Simulation summary

1. triclinic Na₂AlGaS₃Te (#1): r²SCAN average distance from Ga to its 3 nearest neighbors 2.289 Å